First-principles data

HISS run on an O vacancy with added H and F near the interface of amorphous SiO2 on amorphous InGaZnO4 (model 2), 0.4 Å into the amorphous SiO2 from interface 1 (remark: one site in one model; includes a wider rearrangement of the stack; its depth differs with its charge; not checked against measurements) finished: passivation reaction energy (negative if exothermic) exchanging atoms with H2 molecules and F2 molecules (Fermi level at mid-gap of amorphous InGaZnO4) = -7.31 eV, passivation reaction energy (negative if exothermic) from HF (Fermi level at mid-gap of amorphous InGaZnO4) = -4.27 eV
HSE run on V_O+H+F near the interface of amorphous Al₂O₃ on amorphous InGaZnO₄, z = 2.0 Å into amorphous Al₂O₃, with z = 0 at interface 1 (remark: one site in one model; a lower structure may be missing; not checked against measurements) finished: passivation reaction energy (negative if exothermic) exchanging atoms with H2 molecules and F2 molecules (Fermi level at mid-gap of amorphous InGaZnO4) = -5.08 eV, passivation reaction energy (negative if exothermic) from HF (Fermi level at mid-gap of amorphous InGaZnO4) = -2.18 eV